Simulation summary

| crystal | symmetry | case | functional | result |
|---|---|---|---|---|
| NiBi₂ | C2/m | under 0.5 GPa | r²SCAN | lowest zone-center optical phonon frequency (negative if imaginary) 52.89 cm-1 |
| MgLa2 | Cmcm | +1% biaxial strain in the (001) plane | PBEsol | lowest zone-center optical phonon frequency (negative if imaginary) 26.10 cm-1 |
| Na₂ZrBr₆ | Fm-3m | - | r2SCAN+D3(BJ) | lowest zone-center optical phonon frequency (negative if imaginary) -73.61 cm-1; average high-frequency dielectric constant 3.492; static refractive index n(0) averaged over directions 1.869; Δn (n_e − n_o) 0.000 |
| Al₈P₇As | P3m1 | - | r²SCAN | lowest zone-center optical phonon frequency (negative if imaginary) 47.22 cm-1; average lattice thermal conductivity at 300 K 57.15 W/mK; phonon thermal conductivity perpendicular to the c-axis at 300 K 69.67 W/mK; lattice thermal conductivity parallel to c (300 K) 32.13 W/mK; Tr(κ_L)/3 at 300 K with zero isotopic mass variance 57.15 W/mK |